First-principles data

According to TASK, a Ga dangling bond (backed by three N) with added Br near the interface of SiO2 on the polar faces of GaN (0.7 Å into the GaN from interface 1, the Ga face, (0001), of GaN against SiO2) (remark: one site in one model; one charge is only metastable; a lower structure may be missing; the passivant doesn't stay bonded at the defect; the defect moves or rebonds away from this site; its depth differs with its charge; the same calculation in HSE06 missed its lab check) has a transition level above valence band of GaN (-1/-2) of 3.97 eV.

At the DFT-HSE06 level, an O vacancy with added 2 H near the interface of Al2O3 on GaN(0001) (4.8 Å into the amorphous Al2O3 from interface 1, the Ga face, (0001), of GaN against Al2O3) (remark: one site in one model; one charge is only metastable; the passivant doesn't stay bonded at the defect; this method missed its lab check) shows a transition level above valence band of GaN (+3/+2) of -0.73 eV.

At the TASK level, a V_N–H complex near the Si3N4/polar GaN interface (1.5 Å from the Ga-face GaN (0001) interface (interface 1) into the amorphous Si3N4) (remark: one site in one model; the glass itself may hold the carrier; the passivant doesn't stay bonded at the defect; the defect moves or rebonds away from this site; the same calculation in HSE06 missed its lab check) shows a transition level above valence band of GaN (+2/0) of 0.99 eV.